DFT results

crystal	symmetry	method	remark	Pugh's ratio B/G	compressional wave velocity [km s⁻¹]	transverse speed of sound [km s⁻¹]	average sound velocity [km s⁻¹]	Debye temperature [K]	glass limit of κ_lat [W/(m K)]
W2NiIr9	P4/mmm	r2SCAN meta-GGA	metallic, and in good metals electrons carry most of the heat	1.65	5.47	3.16	3.51	432	1.1
KCeGeSe4	P2_1	r2SCAN+rVV10	-	1.71	3.03	1.74	1.93	187	0.38
VMnCAs	P-3m1	r2SCAN meta-GGA	metallic, and in good metals electrons carry most of the heat	1.58	6.48	3.80	4.21	550	1.5
Ca2RhIrO6	C2/m	r2SCAN meta-GGA	metallic, and in good metals electrons carry most of the heat	2.05	6.44	3.50	3.90	519	1.5
CaLaCu2	Amm2	r2SCAN meta-GGA	metallic, and in good metals electrons carry most of the heat	3.38	3.41	1.57	1.77	182	0.43
Pd3CuAg2	P-3m1	r2SCAN meta-GGA	metallic, and in good metals electrons carry most of the heat	2.92	4.47	2.17	2.44	293	0.80
Rb2FeF4	I4/mmm	r2SCAN+U	-	2.38	4.04	2.10	2.35	270	0.68
manganese(IV) selenite	P2_1/c	r2SCAN+U	-	1.43	4.41	2.66	2.94	363	0.93